First-principles data

Formula & Symmetry & System & Theory & Result \\
\hline
tetragonal Fe$_2$PdTi$_3$ & P4/mmm & - & vdW-DF & average DOS within approximately ±0.2 eV of the Fermi level 0.705 states/eV per atom \\
tetragonal Ba$_2$CuPt$_3$Sn$_4$ & P-4m2 & - & r²SCAN+D3(BJ)+SOC & formation energy per atom -0.72 eV per atom \\
orthorhombic AlNi$_2$Sr$_2$ & Immm & - & PBEsol & volume per atom 22.4 A^3/atom \\
monoclinic Ir$_2$SSeSn$_2$ & Pc & +2.4% biaxial strain in the (010) plane & HSE06 & unit-cell edge length a 6.461 Å; b 6.188 Å; lattice parameter c 6.488 Å; mass density 10.14 g/cm³; average nearest-neighbor distance 2.477 Å; shortest S–X distance (X in the first shell) 2.362 Å \\